DFT results

A (11$\bar{2}$0) slab of Ti$_{4}$SnBiN$_{2}$ in P$\bar{6}$m2 (t$_{film}$ = 6.4 Å) was studied in PBEsol, where its surface energy equals 1.54 J m⁻².

Within r2SCAN+D3(BJ)-ATM, a (100) slab of RbSnCl$_{3}$ in P2$_{1}$/m (t$_{film}$ = 16.5 Å) is found to have a surface energy of 0.19 J m⁻².

Within r2SCAN+D4, the (11-20) surface of LuBiO3 in R3c (5.9 Å film) is found to have a surface energy of 0.90 J m⁻².

A (110) slab of KCuH$_{2}$ in C2/m (t$_{film}$ = 16.6 Å) was studied in HSE06 (remark: doubtful: it includes the strain energy of another functional's geometry), where its surface energy equals 0.35 J m⁻².

A (100) slab of InAlAsSb in Pmmn (t$_{film}$ = 22.5 Å) was studied in r2SCAN (remark: doubtful: it includes the strain energy of another functional's geometry), where its surface energy equals 0.24 J m⁻².

A (001) slab of Pd$_{8}$AuIn$_{2}$ in Immm (t$_{film}$ = 12.0 Å) was studied in r2SCAN+SOC (remark: doubtful: it includes the strain energy of another functional's geometry), where its surface energy equals 1.52 J m⁻².

Within PBEsol, a (11$\bar{2}$0) slab of AuAg in P$\bar{6}$m2 (t$_{film}$ = 5.7 Å) is found to have a surface energy of 1.19 J m⁻².

A (001) slab of BaIr$_{4}$Ge$_{6}$ in I$\bar{4}$2m (t$_{film}$ = 13.4 Å) was studied in HSE06 (remark: doubtful: it includes the strain energy of another functional's geometry), where its surface energy equals 1.11 J m⁻².

Within rev-vdW-DF2, the (100) surface of LaPdCuSn2 in P4/nmm (4.5 Å film) (remark: doubtful: it includes the strain energy of another functional's geometry) is found to have a surface energy of 0.99 J m⁻².

A (100) slab of Cr$_{4}$Fe in C2/m (t$_{film}$ = 11.5 Å) was studied in MEAM (force field), where its surface energy equals 2.43 J m⁻².

Within r2SCAN, a (110) slab of VPd in Pnma (t$_{film}$ = 7.9 Å) (remark: doubtful: the cells may be in different spin or electronic states, so their differences needn't come from the stated change) is found to have a surface energy of 2.16 J m⁻².

Within PBEsol, a (110) slab of AuAg$_{8}$ in I4/mmm (t$_{film}$ = 18.2 Å) is found to have a surface energy of 1.15 J m⁻².